Crystal  Symmetry  System  Method  Cell volume per atom [Å³ per atom]
ordered In0.2Al0.8As0.2P0.2Sb0.6  No. 1  P1 order with 80% unlike pairs  MS1  27.2